Simulation summary

According to PET-OMAD-S (machine-learned potential), TiTaMo₂ [P4/mmm] has a formation energy per atom of -0.1 eV atom⁻¹. According to rev-vdW-DF2, ZrReS₂Te₂ [P-6m2] has a formation energy per atom of -0.4 eV atom⁻¹. At the SevenNet-l3i5 (machine-learned potential) level, ordered Ta₀.₂₅Nb₀.₇₅As₀.₅P₀.₅ [Pmm2] shows a formation energy per atom of -0.8 eV atom⁻¹. According to PET-MAD-S 1.6 (machine-learned potential), BaSn₂PAs [P4mm] has a formation energy per atom of -0.3 eV atom⁻¹. At the r²SCAN+D3(BJ) level, TaNbW2Se8 [P-6m2] shows a formation energy per atom of -0.8 eV atom⁻¹. At the rVV10 level, MoNbTe₄ [P-6m2] shows a formation energy per atom of -0.3 eV atom⁻¹. According to rVV10, SrSnO₂ [Cmc2₁] has a formation energy per atom of -2.2 eV atom⁻¹. At the GGA-PBEsol level, ordered PtGe₀.₅Si₀.₅ [Pmm2] (remark: doubtful: it includes the strain energy of another functional's geometry) shows a formation energy per atom of -0.4 eV atom⁻¹. According to DFT-LDA, ordered Cd₀.₅Hg₀.₅S₀.₅Se₀.₅ [P3m1] has a formation energy per atom of -0.4 eV atom⁻¹. According to TPSS, Mg₂CdWO₆ [Imm2] (remark: doubtful: it includes the strain energy of another functional's geometry) has a formation energy per atom of -2.0 eV atom⁻¹. According to GGA-PBE, Y₃NiGe₂ [Pnma] has a formation energy per atom of -0.8 eV atom⁻¹. According to PET-OMat-S (machine-learned potential), PtAuNi₂Si₂ [P3m1] has a formation energy per atom of -0.3 eV atom⁻¹. At the DFT-LDA level, PbGeSi₁₄ [P-42m] shows a formation energy per atom of 0.1 eV atom⁻¹. At the PET-OMat-S (machine-learned potential) level, Hf2Ti3CN4 [C2/m] shows a formation energy per atom of -1.6 eV atom⁻¹. At the MACE-MPA-0 (machine-learned potential) level, Zr4Cr3N7 [C2/m] shows a formation energy per atom of -1.1 eV atom⁻¹. At the GGA-PBE level, Mn₂TiSnO₆ [R3] shows a formation energy per atom of -1.9 eV atom⁻¹. According to vdW-DF2, NiSi [P6₃/mmc] (started as NiAs type) has a formation energy per atom of -0.2 eV atom⁻¹. When NiSi (Pnma) is measured, the formation enthalpy is -85.9 kJ/mol. According to GGA-PBE, Sc₂InN₃ [I4/mmm] (remark: doubtful: it includes the strain energy of another functional's geometry) has a formation energy per atom of -1.1 eV atom⁻¹. At the RPBE level, Hf₃GeSi₂N₈ [Pm] (remark: doubtful: it includes the strain energy of another functional's geometry) shows a formation energy per atom of -1.0 eV atom⁻¹. According to r²SCAN, Ag₂VNbO₆ [Fm-3m] has a formation energy per atom of -1.9 eV atom⁻¹. According to PBE+D3(BJ), ordered InTe₀.₅Se₀.₂₅S₀.₂₅ [Pm] has a formation energy per atom of -0.4 eV atom⁻¹. According to GGA-PBEsol, Zr₆GaAl₅ [C2/m] has a formation energy per atom of -0.5 eV atom⁻¹. At the LAK level, ZrMoN2 [P3m1] (remark: doubtful: it includes the strain energy of another functional's geometry) shows a formation energy per atom of -0.8 eV atom⁻¹. At the MACE-MPA-0 (machine-learned potential) level, NaLaRu₂O₆ [Imm2] shows a formation energy per atom of -1.8 eV atom⁻¹.